First-principles data

Formula & Space group & Method & Heat of formation [eV/atom] \\
\hline
Al$_5$GaN$_6$ & Pm, No. 6 & PBEsol & -1.4 \\
Ti2MoCN2 & Imm2 & PET-OMAD-S (machine-learned potential) & -1.2 \\